monoclinic C5H5CoN7O2 [P2_1/c] | r2SCAN+rVV10 | electron mass within layers 6.0 m_e | electron density of states mass 6.5 m_e | effective density of conduction states at 300 K 4.1e+20 per cm³ | distance to the next conduction band of its spin 0.00 eV | distance to the conduction bottom of the other spin 0.42 eV | hole mass 22 m_e
InSe3 [P1] | r2SCAN+rVV10 | hole mass (at 12° from [10−1]) 0.68 m_e | hole mass (at 19° from [1−10]) 1.2 m_e | hole mass (at 23° from [110]) 2.3 m_e
monoclinic Zn11CuSr [C2/m] | r2SCAN meta-GGA | interband ε2 (3 eV) 11 | interband ε2 (5 eV) 3.7
orthorhombic Al3Pd2Ca3 [Pnma] | r2SCAN meta-GGA | nearest neighbours (Pd–Al) 2.53 Å | nearest neighbours (Ca–Al) 3.04 Å | nearest neighbours (Ca–Pd) 3.07 Å
Sc2HfInC [P4/mmm] | r2SCAN meta-GGA | reflectance (450 nm) 56 % | reflectance (550 nm) 49 % | reflectance (633 nm) 47 % | reflectance (650 nm) 47 %
C12H24Br2CaN6O7 [C2] | r2SCAN+rVV10 | mean electron mass 2.10 m_e
rhombohedral YAg2KBr6 [R3] | r2SCAN+rVV10 | nearest neighbours (Y–Br) 2.80 Å | nearest neighbours (Ag–Br) 2.83 Å | nearest neighbours (K–Br) 3.14 Å
YCu5Ga2 [Immm] | r2SCAN meta-GGA | electrons per atom (filled shells, Ga 4p) 2.7 | band centre from the Fermi level (filled shells, Ga 4p) -3.07 eV
rhombohedral Pd3NiMg4 [R-3m] | r2SCAN meta-GGA | calculated band gap 0.00 eV
orthorhombic AgCaO2 [Cmmm] | r2SCAN meta-GGA | plasma frequency 2.66 eV | rms Fermi velocity 4.30 ×10⁵ m/s | resistivity times mean free path 30.8 ×10⁻¹⁶ Ω m² | lowest plasma frequency 1.86 eV | highest plasma frequency 3.12 eV | resistivity times mean free path along best axis 23.9 ×10⁻¹⁶ Ω m²
triclinic TlMnC2O6 [P-1] | r2SCAN+U shifted to the HSE06 gap | refractive index at long wavelengths 1.92 | electronic permittivity 3.69 | refractive index at 589 nm 2.01 | birefringence at long wavelengths 0.336 | birefringence at 589 nm 0.423 | onset of direct absorption at 1 per μm 2.74 eV
orthorhombic POBr3 [Pnma] | r2SCAN+rVV10 | electrons per atom (filled shells, P 3p) 1.7 | band centre from the valence band top (filled shells, P 3p) -4.67 eV | electrons per atom (filled shells, O 2p) 4.9 | band centre from the valence band top (filled shells, O 2p) -2.36 eV | electrons per atom (filled shells, Br 4p) 5.1 | band centre from the valence band top (filled shells, Br 4p) -1.63 eV
monoclinic C2H6KNO4S2 [P2_1/c] | r2SCAN+SOC | valence spin splitting 0.00 meV | valence spin splitting coefficient α 0.00 eV Å | conduction spin splitting 0.00 meV | conduction spin splitting coefficient α 0.00 eV Å
C18H12N2O4 [C2/c] | r2SCAN+rVV10 | energy above hull 405 meV/atom | cohesive energy 5.23 eV/atom | density 1.48 g/cm³
orthorhombic Hg3BrF [Imm2] | r2SCAN+rVV10 | electrons per atom (filled shells, Hg 5d) 10 | band centre from the valence band top (filled shells, Hg 5d) -5.87 eV | electrons per atom (filled shells, Br 4p) 5.7 | band centre from the valence band top (filled shells, Br 4p) -2.48 eV | electrons per atom (filled shells, F 2p) 5.8 | band centre from the valence band top (filled shells, F 2p) -3.89 eV
tetragonal Ga3ZnIr4Sr2 [P-4m2] | r2SCAN meta-GGA | shear modulus 41.5 GPa | Young's modulus 112 GPa | Poisson ratio 0.35 | density 10.7 g/cm³ | hydrostatic bulk modulus 122 GPa | universal anisotropy index 0.34
tetragonal Al2PdY3 [P4/mmm] | r2SCAN meta-GGA | unscreened plasma energy of free electrons 3.39 eV | least unscreened plasma energy over polarisations 3.02 eV | lowest plasmon 12.91 eV | plasmonic quality −ε1/ε2 at 633 nm 0.03 | sunlight absorbed by an opaque piece 43 % | daylight through a 10 nm film 21 %
orthorhombic Cu3O6P [Cmc2_1] | r2SCAN meta-GGA | energy above hull 72 meV/atom | cohesive energy 4.46 eV/atom | density 4.58 g/cm³
monoclinic Ti4Ce3LaO12 [Pm] | r2SCAN+U | volume 12.5 Å³/atom
Y2Zr5Ir3 [Cmc21] | r2SCAN meta-GGA | mean Bader charge (Y) 1.45 e | mean Bader charge (Zr) 1.19 e | mean Bader charge (Ir) -2.95 e
orthorhombic GaCo6Mn5 [Cmmm] | r2SCAN meta-GGA | bulk modulus 202 GPa
cubic Ga5Zn36Ni8 [P-43m] | r2SCAN meta-GGA | nearest neighbours (Zn–Zn) 2.42 Å | nearest neighbours (Ni–Zn) 2.48 Å | nearest neighbours (Ni–Ga) 2.52 Å
double perovskite IrMgPr2O6 | r2SCAN meta-GGA | other spins edge below the valence band top 0.12 eV | other spins edge above the conduction band bottom 2.68 eV
monoclinic WNaCsS4 [P2_1/m] | r2SCAN+rVV10 | electron mass (along b) 0.70 m_e | electron mass (at 3° from a) 1.6 m_e | electron mass (at 3° from the normal to the ab plane) 4.0 m_e
Ag2Zn3Al2 [C2/m] | r2SCAN meta-GGA | bulk modulus 92 GPa
Sc2PdGa9 [P4/mmm] | r2SCAN meta-GGA | volume 16.6 Å³/atom
C2H20GaNO14S2 [P21] | r2SCAN+rVV10 | nearest neighbours (H–O) 0.99 Å | nearest neighbours (N–H) 1.03 Å | nearest neighbours (H–C) 1.08 Å | nearest neighbours (O–S) 1.47 Å | nearest neighbours (Ga–O) 1.95 Å
tetragonal Ir2TaTi [P4/mmm] | r2SCAN meta-GGA | energy of formation -0.81 eV/atom
triclinic Zn2S2O7 [P-1] | r2SCAN meta-GGA | volume 12.4 Å³/atom
monoclinic VP4 [C2/c] | r2SCAN meta-GGA | largest spin moment within a sphere 1.62 μB
tetragonal LiNaCl2 [P4/mmm] | r2SCAN meta-GGA | hole mass (in the ab plane) 2.6 m_e | hole mass (along c) 2.6 m_e
orthorhombic ScNa2F5 [Cmcm] | r2SCAN meta-GGA | nearest neighbours (Sc–F) 1.97 Å | nearest neighbours (Na–F) 2.20 Å